First-principles data

cubic Co3Ni (Pm-3m, No. 221); r2SCAN, from the optical spectrum; Drude plasma frequency: 7.22 eV
hexagonal Mg6IrBi2 (P-62m, No. 189); r2SCAN meta-GGA; modulus of rigidity (G): 9 GPa; modulus of elasticity: 26 GPa
Ca3Ta6O11 (P-3m1); a fit to the RPA's screening (on r2SCAN's bands); screening wavenumber: 1.40 Å⁻¹
NiAsSe (P213); r2SCAN+rVV10; calculated density: 7.17 g/cm^3; decomposition energy (negative if stable): -18 meV per atom; cohesive energy Ec: 3.90 eV atom⁻¹; D(EF): 0.51 per eV per atom [measured: NiAsSe (jolliffeite, Pa-3): density = 7.1 g/cm³ (calculated from X-ray cell)]